Computed values

We ran r2SCAN on Cu at infinite dilution in CN₃Ta₄ (P6̄m2, No. 187) and found that its heat of solution of Cu is 2.13 eV, its heat of solution of Cu at saturation is 2.13 eV, its change of volume by one atom of Cu is -1.5 Å³ and its excess of the heat at saturation over that from the element is 0.00 eV.